a-InGaZnO (In:Ga:Zn = 3:1:1), In atom (bonded to 5 O; 3.00 Å from the defect) at interstitial H (charge -1; as a hydroxyl; nearest metals Zn at 2.4 Å, Zn at 2.7 Å, In at 2.7 Å, In at 2.9 Å and In at 2.9 Å) by LAK on r²SCAN geometries (remark: such values missed their lab check, which had only other elements; a learned potential made the glass; metals trap two of the electrons, and in HSE06 such forms are almost never as stable as charge +1; includes a lasting rearrangement of the glass) → ¹¹⁵In C_Q 292 MHz
IGZO, oxygen recoil atom, layered Ga/Zn-ordered structure (b < a < c), 1 Ga + 3 In bonded neighbours, 182-atom box, T = 0 K, kick tilted about 3° from [010], 43° off the nearest bond direction, miss distance 0.2 Å to the O atom 3.3 Å ahead, single 15.7 eV run by DFT-r2SCAN (remark: not checked against measurements; may be off, as a trajectory didn't conserve energy well; may depend on the k-points and the cell's size) → trajectory's peak potential energy above that of the defect-free crystal 12.27 eV
amorphous In-Ga-Zn oxide (In:Ga:Zn = 3:1:2), O atom (bonded to 2 In and 2 Zn; 3.65 Å from the defect) at interstitial H (charge +1; as a hydroxyl; nearest metals In at 2.4 Å, In at 2.4 Å, Ga at 2.4 Å, Zn at 2.6 Å and Zn at 3.2 Å) by DFT-r2SCAN (remark: not checked against measurements; a learned potential made the glass; without the cell's charged background, about 0.2 eV higher per unit of positive charge; with the core hole its sign may differ) → initial-state O 1s core-level binding energy shift relative to the O average in the defect-free film 0.63 eV, initial-state O 1s core-level binding energy shift relative to the same atom in the defect-free structure 0.24 eV
rutile stannic oxide, Sn-site Os, most stable geometry for each charge state by DFT-HSE06 (remark: the supercell may bias an open shell's anisotropy; not checked against measurements) → slope of the defect formation energy versus biaxial strain in the (001) plane (tensile positive) for charge state 0 86 meV/%, strain derivative of the defect formation energy under uniaxial tension along [100], charge state 0 18 meV/%
CHCCHCHC(a) → CCHCHC(a) + CH(a) on the platinum (111) surface by r²SCAN+rVV10//rev-vdW-DF2 (remark: not checked against measurements) → ΔE_rxn (species adsorbed separately) -0.67 eV
wurtzite gallium(III) nitride (space group P63mc, #186), defect pair of Ga-site Ge and Ga-site Mn, charge +1, spin 2, about C1 symmetry, nucleus: Ga with 4 N at 1.93 to 1.95 Å, 3.21 Å from the atom with the most spin by PBEsol on HSE06 geometries → ⁶⁹Ga quadrupolar coupling constant C_Q 2.47 MHz, Voronoi spin population of the atom 0.016 electrons
ScF3(100) at its sixfold site, reaction Sc(Me2amd)* + F* + H(Me2amd)(g) → Sc(Me2amd)2* + HF(g) (Me2amd = N,N'-dimethylacetamidinate) at a top Sc atom (originally bonded to 6 F), 1.62 nm² cell by r²SCAN+rVV10 (remark: not checked against measurements; a state may be metastable) → reaction energy of ligand uptake 0.79 eV
Ru(0001), with a quarter layer of O in hcp hollows (2×2), N atom (bonded to 2 C and Hf; N-C 1.40 to 1.46 Å, N-Hf 2.11 Å; one of 3 alike) of intact adsorbed Hf(NEt2)4, coverage 0.57 per nm² by RPBE ΔSCF on r²SCAN+rVV10 geometries (remark: not checked against measurements) → core-level N 1s binding-energy shift (relative to N bonded to 2 C and Hf in gaseous Hf(NEt2)4, after adding the adsorbate-free surface's work function) -0.17 eV
tantalum metal (space group Im-3m, #229), Ni randomly substituted for Ta, 12.0 defects per 100 lattice sites by r²SCAN on PBEsol geometries → density of states at the Fermi level 0.97 states/(eV atom)
α-quartz SiO2(0001) slab with 9.7 F per nm², in which 1.4 O per nm² had each been exchanged for 2 F, removal of one surface atom as SiF4(g), in-plane supercell area: 1.44 nm2 by r²SCAN+rVV10 (remark: not checked against measurements; an upper bound) → E_removal (easiest site found, any ligands from the surface) 2.06 eV
AlMeCl2 adsorbed on bare monoclinic HfO2(-111), undissociated, 0.76 molecules/nm² by HSE06-D3//r²SCAN+rVV10 (remark: not checked against measurements; counts from the monomer, though the vapour can be largely dimers) → E_ads (negative for stable adsorption) -3.60 eV
A-type lanthanum(III) oxide, La-site C, charge +1, at a 4-fold site of O, 4-fold site of O and a 4-fold site of O, C1 symmetry, local vibrational mode: the 3rd highest of 6, mostly of atoms other than the defect's C by DFT-r2SCAN (remark: the structure may be metastable in r2SCAN) → modal KE fraction (O neighbour, 1.31 Å from defect C) 0.34, kinetic energy distribution (KED) fraction for the more strongly contributing of 2 O atoms located 1.30 Å from the defect C 0.33, kinetic energy distribution (KED) fraction for the more weakly contributing of 2 O atoms located 1.30 Å from the defect C 0.33